Computed values

Crystal	Symmetry	Case	Method	Result
orthorhombic IrCo5Ni	Cmmm, No. 65	(100) plane strained biaxially by +3%	GGA-PBEsol	distance from Co to its farthest first-shell neighbor 2.616 Å; strain perpendicular to the (100) plane -3.441 %
orthorhombic Mn3Co2Ni7	Pmmm, No. 47	uniaxial [100] strain of -0.75%	GGA-PBEsol	distance from Co to its farthest first-shell neighbor 2.487 Å; mean lateral strain ε_lat 0.273 %
orthorhombic CoIn2	Fddd, No. 70	uniaxial [001] strain of +0.75%	r²SCAN	distance from Co to its farthest first-shell neighbor 2.745 Å; mean lateral strain ε_lat -0.178 %
orthorhombic Co6CuAg	Pmm2, No. 25	under 2.5 GPa	r²SCAN	distance from Co to its farthest first-shell neighbor 2.778 Å; change in cell volume -1.349 %